Computed values

formula	space group	system	method	hole effective mass (harmonic mean over directions) [m0]	E(ε) − E(0) [meV per atom]	stress along the uniaxial loading direction (positive for tension) [GPa]
PbSbS$_{2}$Br	C2/m	+2% [100] uniaxial strain, lateral dimensions fixed	WC	0.932	1.781	0.995